Simulation summary

| formula | symmetry | case | experiment | theory | result |
|---|---|---|---|---|---|
| zincblende SnC | F$\bar{4}$3m | - | - | r2SCAN meta-GGA | volume 16.1 Å³/atom |
| Pt$_7$NiGeSi$_7$ | Pm | +2.4% axial strain along [010] at fixed cross-section | - | GGA-PBE | density of states within about 0.4 eV of the Fermi level 0.283 states/eV per atom; energy relative to the unstrained cell 5.858 meV/atom; uniaxial stress, positive in tension 5.227 GPa |
| ZrO2 | P42/nmc | -3.6% biaxial strain in the (110) plane, other dimensions held | unstrained ZrO2 (tetragonal, P42/nmc): band gap 5.8 eV | HSE06@PBE | calculated band gap 5.92 eV |
| FeCoB$_2$ | Amm2 | uniaxial [100] strain of +1% | - | GGA-PBE | density of states within about 0.2 eV of the Fermi level 0.642 states/eV per atom; mean Fermi velocity 1.991 10⁵ m/s; spin polarisation near the Fermi level -28.52 %; largest spin moment on one atom 0.944 μB; energy relative to the unstrained cell 0.673 meV/atom; uniaxial stress, positive in tension 2.468 GPa |